Ge$_4$In$_6$La$_{11}$ (#139); r2SCAN; In 5p electron count per atom (filled states) 2.1; E$_F$-referenced center of mass of the occupied In 5p partial DOS -1.43 eV; Ge 4s electron count per atom (filled states) 1.4; E$_F$-referenced center of mass of the occupied Ge 4s partial DOS -7.68 eV; Ge 4p electron count per atom (filled states) 3.0; E$_F$-referenced center of mass of the occupied Ge 4p partial DOS -1.51 eV
C$_4$H$_9$Li$_2$MoNO$_9$ (#12); r2SCAN + spin-orbit coupling; valence-band spin splitting 0.00 meV; α (VB spin splitting) 0.00 eV Å; conduction band spin-splitting energy 0.00 meV; coefficient α of the linear-in-k spin splitting in the conduction band 0.00 eV Å
AgCuF$_6$Mg (#163); r2SCAN; in-plane (ab) hole effective mass 3.9 mₑ; c-axis hole effective mass 2.6 mₑ
Ag$_2$GePdSe$_4$ (#82); r2SCAN+rVV10; ε$_2$ at 3 eV excluding the intraband (Drude) term 4.0; ε$_2$ at 5 eV excluding the intraband (Drude) term 6.6
IrLiPu (#129); r2SCAN; Pu 6d partial density of states at the Fermi level per eV per Pu atom 0.31; Pu 5f partial density of states at the Fermi level per eV per Pu atom 1.70; Ir 5d partial density of states at the Fermi level per eV per Ir atom 0.26
BMnNiO$_4$ (#7); r2SCAN+U; elastic stiffness C44 101 GPa; elastic stiffness C55 59.7 GPa; elastic stiffness C66 49.6 GPa; elastic stiffness C15 12.8 GPa; elastic stiffness C25 0.9 GPa; elastic stiffness C35 22.7 GPa
Ir$_2$O$_7$Pb$_2$ (#227); r2SCAN shifted to the HSE06 gap; absorption coefficient at 589 nm from direct transitions 68 per μm; ideal PCE at 0.5 μm absorber thickness (direct transitions only) 12.5 %
CoDySi (#62); r2SCAN; net magnetic moment excluding 4f moments 0.00 μB per formula unit
monoclinic CeCoC$_{2}$ (Cc); r2SCAN; G-modulus 82.6 GPa; E 209 GPa; Poisson's ratio (μ) 0.27; density ρ 7.25 g/cm3; bulk modulus of elasticity 148 GPa; universal anisotropic index 0.31
H$_4$MgSr (#36); r2SCAN; average Bader volume of Sr 18.8 Å³; average Bader volume of Mg 5.8 Å³; average Bader volume of H 12.4 Å³
BaIn$_3$Pt (#129); r2SCAN; wavelength of the dip in reflectivity 460 nm; reflectance at the dip 50 %
Ge$_4$Pt$_3$RuY$_2$ (#115); r2SCAN (remark: metallic, and in good metals electrons carry most of the heat); bulk-to-shear modulus ratio 3.03; speed of longitudinal sound waves 4.57 km s⁻¹; transverse elastic wave velocity v$_t$ 2.19 km s⁻¹; v$_m$ 2.46 km s⁻¹; θ$_D$ 279 K; glass limit of κ$_{lat}$ 0.72 W/m-K